At the r2SCAN+rVV10 level, Pb2ZrTiO6 (P4/mmm, tetragonal) (remark: doubtful: it includes the strain energy of another functional's geometry) shows a formation energy of -2.69 eV/atom. According to r²SCAN, Ag2ZnGeH8 (P3m1, trigonal) has a formation energy of 0.42 eV/atom. According to PET-MAD-S 1.6 (machine-learned potential), GaAlN2 (P3m1, trigonal) has a formation energy of -1.16 eV/atom. At the GGA-PBEsol level, BaHf3O6 (P4/mmm, tetragonal) shows a formation energy of -2.78 eV/atom. According to MACE-MPA-0 (machine-learned potential), ScBiO3 (Pm-3m) has a formation energy of -2.19 eV/atom. According to GGA-PBE, W3MoSi8 (P2/m, monoclinic) has a formation energy of -0.37 eV/atom. At the r2SCAN+rVV10 level, ReSSe (P6_3mc, hexagonal) (remark: doubtful: it relaxed to a cell whose proportions differ from the given one's by over 8%) shows a formation energy of -0.26 eV/atom. At the rev-vdW-DF2 level, AlB2N3 (Fmm2, orthorhombic) shows a formation energy of -1.01 eV/atom.